Computed values

[rigid-ion Morse (force field)] orthorhombic strontium stannate in Pnma, #62: energy relative to the Pm-3m structure = -4.66 meV/atom